Computed values

HfNiAgAl in F-43m by r2SCAN => average volume per atom 15.6 Å³ per atom